Computed values

[r²SCAN] tetragonal LaRhIrSi2 (I-4m2): volume-normalized absorption cross section of a small nanosphere in water (400–700 nm) = 16 μm²/μm³, volume-normalized absorption cross section of a small nanosphere in water (700–1350 nm) = 6.9 μm²/μm³